crystal; space group; method; result
CdHgZn2S4; P3m1; PET-OMAD-S+D3(BJ) (machine-learned potential); "elastic constant C44 17.97 GPa; Poisson's ratio (Hill average) 0.363; longitudinal speed of sound in a polycrystal 4.208 km/s; transverse speed of sound in a polycrystal 1.951 km/s; elastic Debye temperature 235.8 K"
Y2TaNbO8; C2; DFT-PBEsol; volume 12.1 Å³/atom